Simulation summary

Calculations on a neutral O self-interstitial ($\mathrm{O_{i}}$) in Al$_{3}$CrZn$_{2}$O$_{8}$ [R$\bar{3}$m] (cell size N$_{atoms}$ = 28) with PBEsol+DMFT yield a max. long-lived d moment (PM state) of 2.922 μ_B and an instantaneous d-shell moment (maximum over sites) of 3.062 μ_B.
With PBEsol+DMFT, we obtain for a substitutional Os impurity at the Ru site (OsRu) in RuMgBa$_{2}$O$_{6}$ [Fm$\bar{3}$m] (substitution level 1/4) (remark: not the ground state) a max. long-lived d moment (PM state) of 1.899 μ_B and an instantaneous d-shell moment (maximum over sites) of 2.359 μ_B.
With PBEsol+DMFT, we obtain for Mn2FePdCo2 [P4mm] a max. long-lived d moment (PM state) of 3.715 μ_B and an instantaneous d-shell moment (maximum over sites) of 3.841 μ_B.
With PBEsol+DMFT, we obtain for a thin film exposing the (010) face of Ir$_{5}$Mn (≈11 Å thick, Ir → Co substitution at the outermost Ir sites) a max. long-lived d moment (PM state) of 2.252 μ_B and an instantaneous d-shell moment (maximum over sites) of 2.883 μ_B.